First-principles data

the CaAg/4H-SiC(0001) interface was studied in r2SCAN with HSE06 band edges (remark: this method failed its lab check), where its Schottky barrier to the conduction band equals 1.27 eV and its Schottky barrier to the valence band equals 1.87 eV.
P-62m Pt2Ge(10-11) on a Pnma Sb2Se3(100) substrate was studied in r2SCAN+rVV10 with HSE06 band edges (remark: this method failed a lab check: a barrier's change between two metals on one substrate), where its Schottky barrier to the conduction band equals 0.63 eV and its Schottky barrier to the valence band equals 0.71 eV.
Within r2SCAN+rVV10 with HSE06 band edges, Pm-3m NiAl(110) on an I-42d AgGaS2(101) substrate (remark: this method failed a lab check: a barrier's change between two metals on one substrate) is found to have a Schottky barrier to the conduction band of 0.72 eV and a Schottky barrier to the valence band of 1.55 eV.
Within r2SCAN+rVV10 with HSE06 band edges, monolayer ZrNCl supported on Rh(110) (remark: this method failed a lab check: a barrier's change between two contacts, against spectra) is found to have a Schottky barrier to the conduction band of 0.098 eV and a Schottky barrier to the valence band of 2.784 eV.